Simulation summary

Crystal & Space group & Case & Theory & Remark & Result \\
\hline
niobium trialuminide & I4/mmm, tetragonal & vacancy-mediated Mn diffusion, Al-site substitutional–vacancy pair, vacancy also on the Al site & DFT (r2SCAN) & - & Bader charge on Mn at the saddle point 0.17 e; local magnetic moment on Mn in the transition state 3.94 μ_B; saddle-point relaxation volume 0.0 Å3; closest Mn-Al contact in the saddle-point configuration 2.62 Å; closest Mn-Nb contact in the saddle-point configuration 2.69 Å \\
second intermediate in the aqueous cleavage of the Si-O bond of SiF3-OTi(OH)3 (a cluster model of a silicate of Ti) by HF with H3O⁺ & - & 3 further explicit waters, etchant at 1 mol/L, its parts already together, associative path; at this point: adduct & ωB97M-V/SMD//B3LYP-D4 & - & Wiberg bond index of the Si–O bond to the leaving group 0.51; central Si atomic charge (IAO) 1.98 e; charge of the departing O atom in the intrinsic atomic orbital basis -0.68 e \\
h-BN & P63/mmc & O on N's site next to a vacancy of B, at the measured lattice, charge 0, C2v symmetry, atom: the defect's O, with 2 B as neighbours & DFT (PBEsol) & - & Einstein frequency along the stiffest axis (all other atoms fixed) 922 1/cm \\
HfF4 (-111) surface & - & reaction Hf(CH3)* + F* + Al(CH3)3(g) → Hf(CH3)2* + AlF(CH3)2(g) at a top Hf atom (originally bonded to 6 F), 1.78 nm² surface cell & r2SCAN+rVV10 & not checked against measurements & ΔE_rxn for the ligand-uptake step 0.32 eV \\
polar orthorhombic (Pca21) HfO2 with Gd on 6.25% of the cation sites and compensating vacancies on 1.56% of the O sites & - & (001) film at -2% biaxial strain, one quasi-random Hf30Gd2O63 cell, uniform polarization reversal with oxygen crossing the cation planes, through Pbcm & HSE06 on r2SCAN+rVV10 geometries & not checked against measurements & barrier height for polarization switching 160.1 meV per formula unit \\
bond cleavage in SiHCl3* yielding SiHCl2* and Cl* on the Co/Si-terminated (100) facet of CoSi decorated with Si adatoms at 13.7 nm⁻² & - & surface cell area 1.17 nm² & harmonic transition-state theory on rev-vdW-DF2 & this method missed its lab check on clean surfaces' barriers; the saddle is mainly another motion than the bond's breaking & 200 °C forward rate constant, log10(k/s⁻¹) 6.1; 300 °C forward rate constant, log10(k/s⁻¹) 7.2; 400 °C forward rate constant, log10(k/s⁻¹) 8.0; base-10 logarithm of the per-site reverse rate constant in s⁻¹ at 300 °C and unit coverages -1.9; base-10 logarithm of the reactive sticking coefficient at 300 °C -5.2 \\
low-density a-InGaZnO4 (ρ = 5.53 g/cm³) & - & O atom (bonded to 1 Ga and 2 Zn; 3.21 Å from the defect) (the higher in coupling of 2 such) at two interstitial H from a split H2 (charge 0; as one H on metal and a hydroxyl; the metals nearest to either H are Zn at 1.7 Å, Zn at 1.7 Å, Zn at 2.3 Å, Ga at 2.4 Å and Ga at 2.6 Å) & HSE06 on r2SCAN geometries & such values missed their lab check; a learned potential made the glass & ¹⁷O quadrupole coupling constant (C_Q) 5.82 MHz \\
P-4m2 phase of InAlP2 in which magnesium substitutes for 12.5% of the aluminum atoms (1.4×10²¹ dopants per cm³) & - & non-SOC calculation, ordered alloy host at its undoped r2SCAN lattice constants, periodic neutral impurity array & LAK on r2SCAN geometries & not checked against measurements & band velocity renormalization v/v_undoped at the Fermi surface (corrected for Brillouin-zone folding) 0.95; Fermi-surface spectral weight of the unfolded band 80 %; Mg-projected weight of the band at E_F 0.9 %; replaced-atom character of the undoped band at the Fermi surface 0.7 % \\